monolayer AgLaP2Se6 in the CuInP2S6 structure, uniform polarization reversal at fixed lattice by PBEsol in Quantum ESPRESSO on VASP's geometries (remark: not checked against measurements) -> polarisation switching barrier 222.21 meV per 10-atom cell
monolayer CuLaP2S6 in the CuInP2S6 structure, uniform polarization reversal at fixed lattice by DFT-LDA (remark: not checked against measurements) -> polarisation switching barrier 238.37 meV per 10-atom cell